Simulation summary

Cl1 Ge1 Sb1 Te2 [R3m] / r²SCAN+rVV10 / formation energy from the elements -0.32 eV per atom
Al1 Mg3 Sr2 [P6_3/mmc] / r2SCAN / formation energy from the elements -0.15 eV per atom